## clean CoSi$_2$(111) with the surface stacking sequence Si/Co/Si, surface Co atom (bonded to 7 Si, and to I and Ti of the adsorbate; 0.4 Å below the adsorbate-free surface's top heavy atom; one of 2 alike) beside reacted TiI4 (split into I3Ti (on Co and Si) and I (on Co and Si)), at a coverage of 0.91/nm²
r2SCAN+rVV10 results
remark: other products may be lower
minimum Co–Si bond length: 2.26 angstrom
Co-Si bond length (max): 2.49 angstrom
substrate–adsorbate bond distance d(Co–I): 2.66 angstrom
substrate–adsorbate bond distance d(Co–Ti): 2.83 angstrom